First-principles data

When unstrained WSe2 (2H, P63/mmc) is measured, the smallest direct gap is 1.78 eV (single crystal, 117 K, A exciton series limit, n = 2 to 5, thickness above 200 nm, exciton absorption series). According to mBJ+SOC, 2H-WSe<sub>2</sub> (shear strain of +2.4% between the [11-20] and [1-100] directions) has a calculated minimum direct band gap of 1.433 eV.
At the PBEsol+D3(BJ) level, PbCd<sub>3</sub>Se<sub>2</sub>S<sub>2</sub> in C2 shows a calculated minimum direct band gap of 1.828 eV.
At the rSCAN level, RbAlSi in P6<sub>3</sub>/mmc (in the KAlSi lattice) shows a calculated minimum direct band gap of 0.717 eV.
According to HSE06, LiY2AuO2Te2 in P-4m2 (+0.8% uniaxial strain along [100]) has a calculated minimum direct band gap of 2.065 eV, a strain-induced change in total energy of 0.462 meV per atom and an applied uniaxial stress (σ > 0 for tension) of 0.938 GPa.
At the DD-r²SCANH level, HfZr<sub>2</sub>SiC<sub>4</sub> in P3m1 (-1.5% (11-20) biaxial strain) shows a calculated minimum direct band gap of 1.598 eV.
At the HSE06 level, ZrRuFeSn in F-43m (+0.8% uniaxial strain along [110]) shows a calculated minimum direct band gap of 1.245 eV.
At the HSE06 level, Be<sub>3</sub>Zn<sub>2</sub>Se<sub>5</sub> in R3m shows a calculated minimum direct band gap of 3.414 eV.
According to HSE12+SOC, ordered HgS0.25Se0.25Te0.5 in I-42m (remark: doubtful: the k-points may have missed a band edge, or a crossing of bands) has a calculated minimum direct band gap of 0.179 eV.
At the HSE06 level, Sc2C3N6 in C2/m shows a calculated minimum direct band gap of 3.314 eV.
At the HISS level, In<sub>6</sub>GaP<sub>4</sub>As<sub>3</sub> in R3m shows a calculated minimum direct band gap of 1.091 eV.
According to HSE06, InGa6Sb7 in I-4m2 has a calculated minimum direct band gap of 0.594 eV.
According to HSE06, Ca<sub>4</sub>S<sub>3</sub>Se in Pm-3m has a calculated minimum direct band gap of 3.281 eV.
According to HSE06, Cs2RbAlF6 in Fm-3m has a calculated minimum direct band gap of 9.016 eV.
According to HSEsol, MgCdZnO<sub>3</sub> in P-3m1 (-3% [0001] uniaxial strain) has a calculated minimum direct band gap of 2.727 eV.
As measured, unstrained Ga2S3 (Cc) has a band gap of 3.4 eV. At the DD-r²SCANH level, hexagonal Ga<sub>2</sub>S<sub>3</sub> (-2% (0001) biaxial strain) shows a calculated minimum direct band gap of 3.501 eV.
According to HSE06, cubic double perovskite Sr<sub>2</sub>AlNbO<sub>6</sub> (+0.8% [110] uniaxial strain) has a calculated minimum direct band gap of 4.478 eV.